Computed values

Br-terminated Ge(111) with one Br per top-layer Ge atom, etch step (*Ge)3GeBr + H2O(g) → (*Ge)2GeBr(OH) + *GeH (H2O breaking the Ge-Ge back bond), in-plane supercell area: 1.25 nm2; r²SCAN+rVV10; germanium-oxygen distance in the transition-state geometry, for the bond that forms: 1.83 Å; germanium-hydrogen distance in the transition-state geometry, for the bond that forms: 1.63 Å; r(O-H) at the TS, bond broken: 1.32 Å; Ge-Ge distance at the transition state, a bond that the reaction breaks: 3.60 Å; ν_imag of the transition state (lower bound): 776 cm⁻¹
Si0.5Ge0.5(100)-(2×1), with one H on each dimer atom, etch step (*Ge)(*Si)Ge(OH)2 + H2O(g) → (*Si)Ge(OH)3 + *GeH (H2O breaking the Ge-Ge back bond; once the site has reacted with 1 H2O), at the Ge that starts bonded to O at 1.79, O at 1.80, Si at 2.40 and Ge at 2.44 Å, whose 2.44 Å bond breaks, 1.22 nm² cell; r²SCAN+rVV10 (remark: one random arrangement of the alloy); Ge-O distance at the transition state (a bond that the reaction forms): 1.88 Å; Ge-H distance at the transition state (a bond that the reaction forms): 1.81 Å; scissile O–H bond length in the transition structure: 1.19 Å; TS bond distance of the Ge–Ge bond cleaved in the reaction: 3.78 Å; transition-state imaginary frequency ν‡ (lower limit): 582 cm⁻¹